{"formula": "Ru(10-10) with a terrace Cl coverage of 1.1 nm⁻²", "case": "etch step *RuCl2 + *Cl → RuCl3(g) (the Ru is an adatom, and takes Cl from the terrace), 0.92 nm² cell", "xc": "r²SCAN+rVV10", "remark": "not checked against measurements; its electronic state is in doubt; r2SCAN+rVV10's magnetism here may be an artefact; the open-shell product is less sure", "reaction energy (to the separated products) [eV]": 7.30}
{"formula": "surface step CH3C(CH)CH3* → CH3CCH3* + CH* on molybdenum/silicon-terminated tetragonal MoSi2(110)", "xc": "RPBE//rev-vdW-DF2", "remark": "not checked against measurements", "reaction energy (each species adsorbed separately) [eV]": -0.36}
{"formula": "Ge(100)-(2×1), with one H on each dimer atom", "case": "etch step (*Ge)2(*GeH)GeF + F(g) → (*Ge)2GeF2 + *GeH• (F• breaking the Ge-Ge dimer bond), 1.28 nm² cell", "xc": "HSE06-D3(BJ)//r²SCAN+rVV10 with a ωB97M-V cluster correction", "remark": "not checked against measurements", "reaction energy (from the separated reactants to the product) [eV]": -3.34}
{"formula": "reaction SiH3Cl* → SiH3* + Cl* on Ni-terminated δ-Ni2Si(100) (axes b < a < c) precovered with 2.9 CH2CHCH2 per nm²", "case": "1.05 nm² cell", "xc": "r²SCAN+rVV10//rev-vdW-DF2", "remark": "not checked against measurements; the layer rearranges into a higher form than its reference, and a lower one may exist", "reaction energy (each species adsorbed separately) [eV]": -0.50}
{"formula": "Al(CH3CH(CH2)CH3)F2* → AlF2* + CH3CH(CH2)CH3* on RuAl(110) (mixed Al/Ru termination)", "xc": "r²SCAN+rVV10//rev-vdW-DF2", "remark": "this method puts whole depositions too far uphill; the slab's lower magnetic state isn't used", "reaction energy (each species adsorbed separately) [eV]": -0.34}
{"formula": "fluorinated monoclinic HfO2(-111) surface at a F coverage of 18.3 nm⁻²", "case": "ligand transfer F* + AlCl(CH3)2 → CH3* + AlFCl(CH3), which hands CH3 to a top Hf atom (originally bonded to 5 F and 3 O), 1.31 nm² cell", "xc": "RPBE//r²SCAN+rVV10", "remark": "not checked against measurements; other bonds change too; the starting site has a lower form; the surface is metastable, as it has a lower form", "reaction energy (from the most strongly bound state found to the separated products) [eV]": 1.90}
{"formula": "surface reaction COH* → CO* + H* over η2-CuAl(001) (Al/Cu termination, b < c < a setting)", "xc": "rev-vdW-DF2", "remark": "not checked against measurements", "reaction energy (each species adsorbed separately) [eV]": -0.78}
{"formula": "reaction Ti(C6H6)2* → Ti(cyclo[CCHCHCHCHCH])(C6H6)* + H* on Si/Ti-terminated Ti5Si3(0001)", "xc": "r²SCAN+rVV10//rev-vdW-DF2", "remark": "this method puts whole depositions too far uphill; run without spin, with rev-vdW-DF2's change with spin added; the program warned about an electronic state", "reaction energy (each species adsorbed separately) [eV]": -2.72}
{"formula": "reaction TaCp(CO)2* → TaCp(CO)* + CO* on N-terminated ε-TaN(10-11)", "xc": "optB88-vdW//rev-vdW-DF2", "remark": "this method puts whole depositions too far uphill; a pose with a barely broken bond is lower", "reaction energy (each species adsorbed separately) [eV]": -0.46}
{"formula": "SiH3SiH2* decomposition to SiH3* and SiH2* over the Si-terminated (210) facet of HfSi (lattice parameters ordered b < c < a)", "xc": "rev-vdW-DF2", "remark": "not checked against measurements; an adsorbate has partly split", "reaction energy (each species adsorbed separately) [eV]": 0.18}
{"formula": "the reaction Si2H6* → 2 SiH3* on Si-terminated CoSi2(111) precovered with 0.7 iPr-dad per nm²", "case": "1.49 nm² cell, iPr-dad: 1,4-diisopropyl-1,4-diazabutadiene", "xc": "r²SCAN+rVV10//rev-vdW-DF2", "remark": "not checked against measurements", "reaction energy (each species adsorbed separately) [eV]": -1.96}
{"formula": "In2O3 in non-crystalline form", "case": "reaction In-O + CH3OH → In-OCH3 + H-O of one molecule with one In-O bond, at one 2.16 Å bond picked as typical, with the attacked In bonded to 6 O, and the leaving O to 4 In at angles of 100°, 110° and 127° to the bond", "xc": "PBE0-D3(BJ) on r²SCAN+rVV10 geometries", "remark": "the same calculation in r2SCAN+rVV10 missed its lab check on reaction energies; a learned potential made the glass; other bonds change too; the search is unsure in glasses with a metal; the molecule falls apart with no barrier; includes a lasting rearrangement of the glass", "reaction energy (from the free gas and the empty glass, negative if favourable) [eV]": 2.76}
{"formula": "the reaction CH3CHCH2N(CH3)CH3* → CH3CHCHN(CH3)CH3* + H* on Ni/Si-terminated NiSi(010) (axes b < a < c)", "xc": "rev-vdW-DF2", "remark": "not checked against measurements", "reaction energy (each species adsorbed separately) [eV]": 0.21}
{"formula": "amorphous GeSe", "case": "reaction Ge-Ge + CH3OH → Ge-OCH3 + H-Ge of one molecule with one Ge-Ge bond, at one 2.52 Å bond picked for a low transition state and for a low product, with the attacked Ge bonded to 3 Se and 1 Ge, and the leaving Ge to 2 Se and 2 Ge at angles of 96°, 102° and 140° to the bond", "xc": "r²SCAN+rVV10", "remark": "this method missed its lab check on reaction energies; a learned potential made the glass", "reaction energy (from the free gas and the empty glass, negative if favourable) [eV]": 0.59}
{"formula": "the reaction CH3CH* + O* → CH3C* + OH* on Ir(100)", "xc": "rev-vdW-DF2", "remark": "not checked against measurements", "reaction energy (each species adsorbed separately) [eV]": -0.84}
{"formula": "reaction NH3* + I* → NH2* + HI* on Al-terminated NiAl(100)", "xc": "rev-vdW-DF2", "remark": "not checked against measurements", "reaction energy (each species adsorbed separately) [eV]": 1.44}
{"formula": "reaction AlH(CH3)2* → Al(CH3)2* + H* on Al-terminated γ-TiAl(110) precovered with 8.8 Cl per nm²", "case": "1.37 nm² cell", "xc": "r²SCAN+rVV10//rev-vdW-DF2", "remark": "this method puts whole depositions too far uphill; the surface itself rearranges; the layer rearranges into a lower form than its reference; it may split as it lands; an adsorbed state may be short-lived; the layer has a lower arrangement that the search missed; the search may have missed a lower arrangement of the layer; may include a further rebuilding of the surface; the layer is metastable; the slab's lower magnetic state isn't used", "reaction energy (each species adsorbed separately) [eV]": -0.08}
{"formula": "the reaction Al(C2H5)2* → Al(C2H5)* + C2H5* on Al/Cu-terminated θ-CuAl2(101)", "xc": "r²SCAN+rVV10//rev-vdW-DF2", "remark": "this method puts whole depositions too far uphill", "reaction energy (each species adsorbed separately) [eV]": -0.34}
{"formula": "As2Se3 in non-crystalline form", "case": "reaction As-Se + HF → As-F + H-Se of one molecule with one As-Se bond, at one 2.4 Å bond picked as typical, with the attacked As bonded to 3 Se, and the leaving Se to 2 As at an angle of 106° to the bond", "xc": "r²SCAN on r²SCAN+rVV10 geometries", "remark": "the same calculation in r2SCAN+rVV10 missed its lab check on reaction energies; a learned potential made the glass", "reaction energy (from the free gas and the empty glass, negative if favourable) [eV]": 0.53}
{"formula": "amorphous SiOCN with 11 at.% H (Si40O40N18C10H14 model)", "case": "reaction Si-O + HBr → Si-Br + H-O of one molecule with one Si-O bond, at one 1.63 Å bond picked for a low transition state, with the attacked Si bonded to 4 O, and the leaving O to 2 Si at an angle of 144° to the bond", "xc": "PBE0-D3(BJ) on r²SCAN+rVV10 geometries", "remark": "the same calculation in r2SCAN+rVV10 missed its lab check on reaction energies; the glass is a bond-switching model", "reaction energy (from the free gas and the empty glass, negative if favourable) [eV]": -0.22}
{"formula": "breakdown of Co(PF3)4 already adsorbed on cobalt (0001) into Co(PF3)3* and PF3*", "xc": "r²SCAN+rVV10//rev-vdW-DF2", "remark": "this method puts whole depositions too far uphill; a bond is so stretched that an adsorbate may be little more than its pieces; a ligand is bound by another atom than usual; its magnetic state may differ from rev-vdW-DF2's", "reaction energy (each species adsorbed separately) [eV]": -1.83}
{"formula": "α-cristobalite SiO2(101) with a single-silanol surface concentration of 4.9 × 10¹⁴ cm⁻²", "case": "reaction Sn-O-H* + SiH(NMe2)3 → Sn-O-SiH(NMe2)2* + HNMe2 (next cycle's ligand exchange; following O-H* + SnCl4 → O-SnCl3* + HCl and then O-SnCl3* + H2O → O-SnCl2(OH)* + HCl and then O-SnCl2(OH)* + H2O → O-SnCl(OH)2* + HCl and then O-SnCl(OH)2* + H2O → O-Sn(OH)3* + HCl; the grafted Sn is bonded to one O and one OH of the surface), 1.63 nm² cell", "xc": "HSE06-D3(BJ)//r²SCAN+rVV10", "remark": "not checked against measurements; the starting surface has a lower form", "reaction energy (from the separated reactants to the separated products) [eV]": -1.27, "reaction energy (from the separated reactants to the separated products, at the best site found) [eV]": -1.36, "reaction energy (from the separated reactants to the adsorbed products, before desorption) [eV]": -1.95, "desorption energy of the gaseous product [eV]": 0.68}
{"formula": "otherwise clean AlAs(001)-c(4×4)β", "case": "reaction C(CH3)3* → H* + CH2C(CH3)2(g) (β-hydride elimination; the group's β H atom goes to a surface As atom that is two bonds from its site) at the two atoms of one dimer (As-C(CH3)3 and bare As), the dimer is the middle one of its block, 1.28 nm² cell", "xc": "RPBE//r²SCAN+rVV10", "remark": "not checked against measurements", "reaction energy (to the separated products) [eV]": 0.31, "reaction energy (to the adsorbed products, before desorption) [eV]": 0.49, "desorption energy of the gaseous product [eV]": -0.17}
{"formula": "amorphous Si3N4 with 4.3 NH2 and 4.3 NH per nm²", "case": "etch step (*N)3Si(OH) + H2O(g) + H2O(g) → (*N)2Si(OH)2 + *NH + H2O(g) (H2O breaking the Si-N back bond, with a second H2O as the proton's relay), at the Si that starts bonded to O at 1.65, N at 1.73, N at 1.78 and N at 1.79 Å, whose 1.78 Å bond breaks, 1.16 nm² cell", "xc": "HSE06-D3(BJ)//r²SCAN+rVV10", "remark": "not checked against measurements; its edge-sharing tetrahedra may be unusually reactive; one patch of a glass that a learned potential made; one site of one small amorphous model; the surface is metastable, as it has a lower form", "reaction energy (from the separated reactants to the separated products) [eV]": -0.09, "reaction energy (from the separated reactants to the adsorbed products, before desorption) [eV]": -0.57}
{"formula": "(001)-oriented silicon with an otherwise bare 2×1 surface and rebonded SB step edges", "case": "reaction BH2* → BH* + H* (decomposition of an adsorbed fragment; the group's H moves to a surface Si atom that is three or more bonds from its site, and its B atom bonds to a surface Si atom that is two bonds from its site) at two neighbouring rebonded atoms at a step's foot (Si-BH2 and Si-H), 4.73 nm² cell", "xc": "HSE06-D3(BJ)//r²SCAN+rVV10", "remark": "not checked against measurements; a bare dimer is flat rather than buckled in some state; its electronic state is in doubt; the steps were kept buckled, though a level form with spins is lower in some methods; the surface rearranged as it relaxed", "reaction energy [eV]": -0.67}
{"formula": "(110) ZnF2 with one additional ZnF2 unit", "case": "ligand transfer F* + HCl → Cl* + HF, which hands Cl to the added Zn atom (originally bonded to 5 F), 1.65 nm² cell", "xc": "HSE06-D3(BJ)//r²SCAN+rVV10", "remark": "not checked against measurements; the product has a lower form", "reaction energy (from the most strongly bound state found to the separated products) [eV]": 0.95}
{"formula": "Zn2SiO4 in non-crystalline form", "case": "reaction Zn-O + H2 → Zn-H + H-O of one molecule with one Zn-O bond, at one 1.87 Å bond picked as typical, with the attacked Zn bonded to 4 O, and the leaving O to 1 Si and 2 Zn at angles of 111° and 127° to the bond", "xc": "r²SCAN on r²SCAN+rVV10 geometries", "remark": "the same calculation in r2SCAN+rVV10 missed its lab check on reaction energies; a learned potential made the glass; the search is unsure in glasses with a metal; reducing the cations instead may be far more favourable", "reaction energy (from the free gas and the empty glass, negative if favourable) [eV]": 1.55}
{"formula": "LaF3(0001)", "case": "ligand transfer F* + B(NMe2)3 → NMe2* + BF(NMe2)2, which hands NMe2 to a top La atom (originally bonded to 9 F), 1.33 nm² cell", "xc": "r²SCAN+rVV10", "remark": "not checked against measurements; other bonds change too", "reaction energy (from the separated reactants to the separated products) [eV]": 1.18, "reaction energy (from the separated reactants to the adsorbed products, before desorption) [eV]": 0.69, "desorption energy of the gaseous product [eV]": 0.49}
{"formula": "Al(CH3)3Cl(ads) → Al(CH3)2Cl(ads) + CH3(ads) on Ni2Al3(10-11) with Al termination", "xc": "RPBE//rev-vdW-DF2", "remark": "this method puts whole depositions too far uphill", "reaction energy (each species adsorbed separately) [eV]": -0.72}
{"formula": "reaction Ti(N(CH3)2)2Cl2* + SiCl3* → Ti(N(CH3)2)2Cl* + SiCl4* on Si-terminated C49-TiSi2(021) (axes a < c < b)", "xc": "RPBE//rev-vdW-DF2", "remark": "this method puts whole depositions too far uphill", "reaction energy (each species adsorbed separately) [eV]": 0.28}
{"formula": "CH3CH2OH* dissociation to CH3CH2O* and H* on the Rh(111) surface at a Cp precoverage of 1.9 nm⁻²", "case": "1.57 nm² cell", "xc": "RPBE//rev-vdW-DF2", "remark": "not checked against measurements", "reaction energy (each species adsorbed separately) [eV]": 0.07}
{"formula": "dissociation of adsorbed W(cyclo[CCHCHCHCHCH]) into W* and cyclo[CCHCHCHCHCH]* on W(110)", "xc": "optB88-vdW//rev-vdW-DF2", "remark": "this method puts whole depositions too far uphill; an adsorbate's ring lies on the surface, and has nearly left its metal", "reaction energy (each species adsorbed separately) [eV]": 0.39}